First-principles data

Crystal  System  Functional  Remark  Log10 of the equilibrium fractional coverage by the intact molecule, ignoring reactions (250 °C)
amorphous SiO$_{2}$ with 4.1 OH/nm²  tetrakis(tert-butoxo)hafnium adsorbed on a full inhibitor layer of butylphosphonic acid (bound by BuPO3H2 + OH* → PC4H10O3* + H2O; 3.4 per nm²), less one molecule per cell,, 1.45 nm² periodic slab, gas held at 10 Pa  transition-state theory on optB88-vdW//r²SCAN+rVV10  not checked against measurements; one patch of a glass that a learned potential made; the slab has a lower form; with estimated vibrations  -5.6